First-principles data

- Ta3Mo3Pt2 (R32): DFT-HSE06 formation energy from the elements -0.35 eV per atom
- ordered CdS0.2Te0.8 (R3m): DFT-PBEsol formation energy from the elements -0.40 eV per atom
- SrCa2Si (P4/mmm): DFT (LDA) formation energy from the elements -0.20 eV per atom
- SnGeSi4 (I-4m2): PET-OMat-S (machine-learned potential) formation energy from the elements 0.09 eV per atom
- PbSc2RuO6 (R3): MACE-MPA-0 (machine-learned potential) formation energy from the elements -2.31 eV per atom
- MgCd4Te2Se3 (P1): DFT-PBEsol formation energy from the elements -0.59 eV per atom
- V2SiSb3 (P-4m2): r2SCAN-L formation energy from the elements 0.04 eV per atom
- BaTi2O5 (C2): MACE-MPA-0 (machine-learned potential) formation energy from the elements -3.24 eV per atom